Calculated properties

Formula	Symmetry	System	Method	Remark	Result
pristine (10-10) facet of β-phase Si3N4	-	etch step CCl4(g) → CCl3 (near the surface, with no covalent bond to it) + Cl (on 1 Si), with the surface's N-Si and N-Si parted (CCl4 breaking its C-Cl bond), simulation box with 1.32 nm² in-plane area	r²SCAN+rVV10	a lower product lies off this path; charges from the smooth valence density	sum of the Bader charges of the atoms from the gas phase (products adsorbed) -0.77 e
inward diffusive transport of fluorine at the aluminum termination of θ-CuAl2(001)	-	F areal density 1.4 nm⁻², initial state: most stable surface site, final state: most stable subsurface site no deeper than 2.15 Å	rev-vdW-DF2 + harmonic transition-state theory	not checked against measurements; not fully relaxed	log10 k (k in s⁻¹) at 200 °C -10.2; log10 k (k in s⁻¹) at 300 °C -6.2; log10 k (k in s⁻¹) at 400 °C -3.5
BP	F-43m	N on P's site at the B core of the 30° Shockley partial, Burgers vector 1/6⟨112⟩, line along ⟨110⟩, glide plane (111), core structure: glide set, with its core atoms paired along the line, one defect per 12.8 Å of line	r²SCAN	this method missed its lab check in Si	binding energy to the dislocation (positive = attractive) at a Fermi level 0.15 eV above the VBM 0.62 eV; binding energy to the dislocation (positive = attractive) at a Fermi level 1.15 eV above the VBM 0.62 eV
rearranged form of fluorinated α-Al2O3(1-102), with terminal F and bridging F, after replacing 2.5 O per nm² by 2 F each	-	reaction O(surface) + F2(g) → 2 F(surface) + 1/2 O2(g), periodic surface cell, 1.22 nm² in area	HSE06//r²SCAN+rVV10	not checked against measurements; a rebuilt layer, which a real surface needn't reach	mean ΔE_rxn from zero up to this coverage -4.76 eV
zinc blende GaAs	F-43m, No. 216	Ta interstitial defect, charge +2, spin 3/2, about Td symmetry, nucleus: Ga with 4 As at 2.44 to 2.48 Å, 4.72 Å from the atom with the most spin, mean of 12 alike	HSE	the isotropic part lacks core polarization	⁶⁹Ga A-tensor eigenvalue of least magnitude 6.97 MHz; ⁶⁹Ga A-tensor eigenvalue of intermediate magnitude 7.03 MHz; gallium-69 hyperfine parameter along the principal axis of strongest coupling 8.47 MHz
gas-phase dissociative ionization e⁻ + P(SiMe3)Cl2 → PCl2 + SiMe3⁺ + 2 e⁻	-	-	r²SCAN-D4//ωB97X-D3(BJ)	not checked against measurements	0 K thermochemical limit for the reaction 8.96 eV
ZnInGaO4	R3m, No. 160	As-on-O substitution, modeled as an ordered structure, defect of charge -1 at the oxygen site surrounded by 1 Ga and 3 Zn atoms	HSE06 (partly with r²SCAN force constants) + T-matrix	not checked against measurements; the defect's scattering is probably a little low; a charged defect's resonance can depend on the cell's size; the change in the bonds probably reaches beyond the atoms calculated; the real, disordered material conducts heat much less well	lowest resonance frequency of phonon scattering from scattering phase shifts, sharp and broad resonances alike 2.1 THz
a-SiC:H (42 at.% H, Si40C44H60)	-	reaction Si-C + HBr → Si-Br + H-C of one molecule with one Si-C bond, at a representative 1.88 Å Si–C bond, with the attacked Si coordinated by 4 C, and the leaving C by 2 H and 2 Si at 107°, 108° and 111° to that bond	r²SCAN on r²SCAN+rVV10 geometries	the same calculation in r2SCAN+rVV10 missed its lab check on reaction energies; the glass is a bond-switching model	E(product) − E(empty glass) − E(free molecule) 1.73 eV
one additional Br atom incorporated in an amorphous TaN matrix	-	avg. over cells, w/o ZPE	r²SCAN	not checked against measurements; a saddle's energy may be too low, if the glass itself settled; a cell of the glass isn't fully settled; the settled glass's own saddles weren't calculated, which makes the barrier unsure; for H in metallic glasses such barriers are mostly above the measured ones; a learned potential made the glass	activation energy for permeation per atom relative to Br2 gas 5.46 eV
gas-phase dissociation YEt2(NH2) → YEt(NH2) + C2H5	-	-	PBE0-D3(BJ)//ωB97X-D3(BJ)	not checked against measurements	bond dissociation energy at 0 K 2.60 eV
amorphous indium-gallium oxide (1:5 In:Ga)	-	Ga atom (bonded to 5 O; 3.68 Å from the defect) at an O vacancy holding one H (charge -1; as H on metal; the missing O was bonded to 1 In and 2 Ga; nearest metals Ga at 1.7 Å, In at 1.9 Å, Ga at 2.1 Å, Ga at 3.1 Å and Ga at 3.6 Å)	r²SCAN	not checked against measurements; a learned potential made the glass; metals trap two of the electrons, and in HSE06 such forms are almost never as stable as charge +1; without the cell's charged background, about 0.2 eV higher per unit of positive charge; with the core hole its sign may differ	Ga 1s XPS binding energy shift (initial-state approximation) referenced to the mean of all Ga sites in the defect-free film 0.01 eV; initial-state Ga 1s core-level binding energy shift relative to the same atom in the defect-free structure -0.04 eV
amorphous In-Ga oxide (In:Ga = 3:1)	-	Ga atom (bonded to 5 O at 1.86 to 2.17 Å), defect-free, quenched sample 8	r²SCAN with semicore states	such values missed their lab check; a learned potential made the glass	⁷¹Ga quadrupolar coupling constant C_Q 18.3 MHz
the gas-phase dissociative electron attachment e⁻ + TeCl(OSiMe3) → Te(OSiMe3) + Cl⁻	-	-	r²SCAN-D4//ωB97X-D3(BJ)	not checked against measurements	0 K thermochemical limit for the reaction -0.84 eV
the sublimation 1/2 Al2(C6H14NO)2(tBu)4(s) → AlC14H32NO(g) (C6H14NO has SMILES CC(C)(C)NCC[O-])	-	molecular crystal, space group P21/c, 2 formula units per primitive cell, hypothetical packing copied from the Ga analogue	PBE0-D4//rev-vdW-DF2	the same calculation in rev-vdW-DF2 missed its lab check on differences between like compounds	static energy of sublimation ΔE_sub, phonons and molecular vibrations excluded 97.9 kJ mol⁻¹; sublimation enthalpy at 298 K, estimated as the static lattice energy magnitude minus 2RT 92.9 kJ mol⁻¹
O/Ir(111) at θ = 1/4 ML, fcc hollow sites, (2×2)	-	band of the antisymmetric Ru-C stretch of CH bonded to two C and Ru (4 modes per cell) at the reacting site after the step RuCp2 → C10H9Ru* + H* (RuCp2 dissociates at a C-H bond of a ring), computational cell 1.0 nm² in area	r²SCAN+rVV10	such values missed their lab check in r2SCAN+rVV10; the product may have lower forms	ν̃_harm of the band's lowest-wavenumber component 382 1/cm; harmonic vibrational frequency of the band's highest mode 406 1/cm
H interstitial near the m-HfO2(001)/a-SiO2 interface	-	host a-SiO2, depth from interface 2: 0.2 Å, bonded neighbors: 1 O at q = +2, 1 Hf and 1 Si at q = -1	HSE	one site in one model; includes a wider rearrangement of the stack; its rebonding leaves an atom further out short of a bond; the H stays a proton, with its electrons on the stack's own atoms; this method missed its lab check	effective electron correlation energy, U_eff, of the defect in charge state +1 5.04 eV; effective electron correlation energy, U_eff, of the defect in charge state 0 -1.03 eV
elementary step Al(CH3)3* → Al(CH3)2* + CH3* over the Al termination of Al3Ti(110) in the presence of preadsorbed titanium (17.9 atoms/nm²)	-	slab area 1.4 × 10⁻¹⁴ cm² per cell	harmonic transition-state theory on r²SCAN+rVV10//rev-vdW-DF2	the same calculation in rev-vdW-DF2 missed its lab check on clean surfaces' barriers; the surface itself rearranges; the program warned about an electronic state; no saddle was found on the path	log10 γ at 300 °C, γ = reaction probability per gas-surface collision 0.0
step in which adsorbed CHC(O)CHCO and adsorbed O react to give adsorbed CC(O)CHCO and adsorbed OH on Rh(100)	-	-	harmonic transition-state theory on rev-vdW-DF2	this method missed its lab check on barriers	log₁₀(k1/s⁻¹), forward step, per site with θ = 1 for each adsorbed reactant, T = 200 °C 3.3; log₁₀(k1/s⁻¹), forward step, per site with θ = 1 for each adsorbed reactant, T = 300 °C 5.0; log₁₀(k1/s⁻¹), forward step, per site with θ = 1 for each adsorbed reactant, T = 400 °C 6.1; log10 of the reverse reaction rate per site in s⁻¹ at unit coverages and 300 °C 4.5
(100) surface of Si0.5Ge0.5 in the 2×1 reconstruction with one H at each end of every dimer	-	etch step (*Ge)(*Si)(*SiH)GeH + H2O(g) → (*Ge)(*Si)GeH(OH) + *SiH2 (H2O breaking the Ge-Si dimer bond), reacting Ge (pre-reaction bonds Ge–H 1.54, Ge–Si 2.40/2.46, Ge–Ge 2.44 Å), 2.46 Å bond broken, 1.22 nm² slab cell	HSE06-D3(BJ)//r²SCAN+rVV10	r2SCAN+rVV10 missed its lab check on barriers; one random arrangement of the alloy	barrier height ΔE‡ above the adsorbed pre-reaction complex 1.52 eV; saddle-point energy relative to the separated-reactant asymptote 1.29 eV; reverse barrier 1.28 eV; overall barrier height (largest energy of any state relative to any preceding state) 1.52 eV
(0001) face of wurtzite-structure ZnO after hydroxylation, carrying 5.6 OH bridges per nm²	-	surface O atom (bonded to H and Zn, and to Si of the adsorbate; donating an H bond to O; 0.5 Å above the adsorbate-free surface's top heavy atom) beside intact adsorbed SiMe2(NMe2)2, adsorbed at an areal density of 0.92/nm²	HSE06 ΔSCF on r²SCAN+rVV10 geometries	its lab check passed, but had no case like this; the slab has an unscreened polarization field; the slab's own field lowers the top's lines by roughly 0.2 eV against the substrate's; a bond of the surface opens	O 1s core-level binding energy (CLBE, from the surface's pre-adsorption vacuum level, aligned to one measured peak) 534.43 eV; O 1s CLS relative to the substrate component 1.32 eV
Ru	Fm-3m, No. 225	[100] tensile test under a steady hydrostatic tensile preload of 2 GPa, otherwise free to deform, stress and strain zeroed after preloading	r²SCAN	-	lateral strain ε_lat parallel to [010] at 1% axial extension -0.3 %; lateral strain ε_lat parallel to [010] at 2.5% axial extension -0.8 %; lateral strain ε_lat parallel to [010] at 5% axial extension -1.5 %
O_i near the a-ZrO2/a-SiO2 interface	-	host a-ZrO2, depth from interface 1: 0.6 Å, bonded neighbors: 2 O at q = +2, 2 Si and 1 Zr at q = -2	TASK	one site in one model; includes a wider rearrangement of the stack; the defect moves or rebonds away from this site; not converged with the cell's size; its depth differs with its charge; the same calculation in HSE06 missed its lab check	effective electron correlation energy, U_eff, of the defect in charge state 0 0.50 eV
PH3 on clean Au(111)	-	molecular adsorption, coverage 0.86 nm⁻²	RPBE	the real surface's reconstruction is left out	shortest bond from adsorbate P to surface Au 2.41 Å
a shorted capacitor of wurtzite AlN (0001) between W(110) electrodes	-	8 cation planes thick, bcc W strained to fit the film, abrupt single-domain model, polarized from bottom to top, with one N vacancy in the outermost layer at the top interface, one per 42 Å², neutral cell, planes counted from the interface that the polarization points away from	r²SCAN+rVV10	not checked against measurements	local band energy relative to EF in cation plane 7, with the defect minus without -0.27 eV; local band energy relative to EF in cation plane 8, with the defect minus without -0.31 eV
single Ni interstitial in low-density amorphous SiO2	-	charge: +1, configurational average over supercells	r²SCAN	the glass is a bond-switching model	Bader charge of Ni in the initial-state minimum before the hop 0.77 e; initial-state total magnetic moment for migration 1 Bohr magnetons; nearest-neighbor distance of Ni in the initial state of migration 2.02 Å; lattice strain energy of the amorphous network before the migration jump 0.59 eV
Ag	Fm-3m	In migration by the vacancy mechanism, path: the lowest for long-range travel, on Ag's site, paired with a vacancy of Ag	GGA-PBEsol	a rival form or path lies close; this method missed its lab check	lowest eigenvalue of the saddle-point elastic dipole tensor relative to the orientation-averaged ground state (positive for lattice expansion) -0.2 eV; ΔP2 (ΔP1 ≤ ΔP2 ≤ ΔP3), principal values of the saddle-point elastic dipole minus the orientation-averaged ground-state dipole, positive = expansive 0.6 eV; largest principal value of the saddle-point elastic dipole tensor relative to the orientationally averaged ground-state dipole tensor (positive for lattice expansion) 6.0 eV
gas-phase ligand exchange between SiH(CH2CH3)2(CH3) and Zn(C2H5)2 to form SiH(CH2CH3)3 and Zn(C2H5)(CH3)	-	-	ωB97M-V//ωB97X-D3(BJ)	-	Eckart transmission coefficient for the highest-energy transition state at 100 °C 1; Eckart transmission coefficient for the highest-energy transition state at 200 °C 1; Eckart transmission coefficient for the highest-energy transition state at 300 °C 1; Eckart transmission coefficient for the highest-energy transition state at 400 °C 1
Pca2₁ Hf0.5Zr0.5O2 with 12.5% Ti on the cation sites	-	biaxially strained (0%) (001) film, single Hf14Zr14Ti4O64 SQS, coherent polarization reversal by exchange of the polar and nonpolar spacer layers	r²SCAN+rVV10	-	mean anion travel with respect to the cation sublattice 0.548 Å; effective charge of an anion over its travel -1.96 e
monoclinic ZrO2	P21/c, No. 14	Al-on-Zr substitution next to a N-on-O substitution, charge +3, spin 1/2, on the O site with 3 Zr at a mean 2.09 Å, about C1 symmetry, nucleus: O with 1 Al at 1.84 Å and 3 Zr at 2.21 to 2.28 Å, 2.63 Å from the atom with the most spin	r²SCAN on HSE06 geometries	in a test radical the isotropic part was over 25% off the all-electron value	isotropic ¹⁷O HFCC -3.31 MHz; axial component of the ¹⁷O hyperfine tensor, (A∥ − A_iso)/2 -2.45 MHz
gas-phase reaction BHBr2 + BH3 ⟶ 2 BH2Br	-	-	ωB97X-D3(BJ)	-	d(B-Br) for the reacting bond of reactant 1 1.89 Å; BO_Mayer(B–Br) of the reacting bond in reactant 1 1.34; Hirshfeld charge of B in the first reactant 0.12 e; d(B–H) of the reacting bond in the second reactant 1.20 Å; Mayer bond order of the reacting B-H bond in the second reactant 0.98; q_Hirshfeld(B) in reactant 2 0.18 e
amorphous indium gallium zinc oxide with an atomic ratio of In:Ga:Zn = 4:1:1	-	Ga atom (bonded to 5 O at 1.83 to 2.15 Å), sample 6, generated by quenching, no defect introduced	r²SCAN with semicore states	such values missed their lab check; a learned potential made the glass	⁷¹Ga quadrupolar coupling constant C_Q -7.8 MHz
gas-phase TS for protolytic formation of SiH3F from SiH2F2 and H2 with release of HF	-	on the singlet potential energy surface	ωB97X-D3(BJ)	-	interatomic distance R(H-F) of the incipient bond 1.22 Å; Mayer bond order of the forming H-F bond 0.34